Computed values

amorphous In-Ga-Zn oxide (In:Ga:Zn = 5:1:3), In atom (neighbours O at 2.14, 2.15, 2.15, 2.15, 2.18 and 2.46 Å; nearest metal In at 3.23 Å; 3.75 Å from the defect) at interstitial H (charge 0; as H on metal; nearest metals Zn at 1.7 Å, In at 2.7 Å, In at 2.9 Å, Zn at 2.9 Å and In at 3.5 Å)
functional: HSE06 on r2SCAN geometries
remark: a learned potential made the glass; the structure isn't a minimum in HSE06; this method's Ga and In couplings were 30 to 70% too small in two measured radicals; the isotropic part lacks core polarization; this form is never the stable one in HSE06
¹¹⁵In isotropic hyperfine coupling constant: -18.8 MHz
principal value of A(¹¹⁵In) with the smallest magnitude: -18.5 MHz
principal value of A(¹¹⁵In) with the second-largest magnitude: -18.6 MHz
¹¹⁵In hyperfine coupling tensor principal component (largest in magnitude): -19.4 MHz

amorphous form of InGaZnO₄, In atom (neighbours O at 2.08, 2.10, 2.13, 2.14 and 2.25 Å; nearest metal In at 3.24 Å; 2.37 Å from the defect) at an O vacancy (charge +1; the missing O was bonded to 1 In, 2 Ga and 1 Zn; nearest metals Ga at 2.0 Å, In at 2.4 Å, Ga at 2.5 Å, Ga at 2.8 Å and Zn at 2.9 Å)
functional: HSE06 on r2SCAN geometries
remark: not checked against measurements; a learned potential made the glass; it may ionize in a larger cell; this method's Ga and In couplings were 30 to 70% too small in two measured radicals; the isotropic part lacks core polarization; this form is never the stable one in HSE06
¹¹⁵In isotropic hyperfine coupling constant: 114 MHz
principal value of A(¹¹⁵In) with the smallest magnitude: 104 MHz
principal value of A(¹¹⁵In) with the second-largest magnitude: 105 MHz
¹¹⁵In hyperfine coupling tensor principal component (largest in magnitude): 133 MHz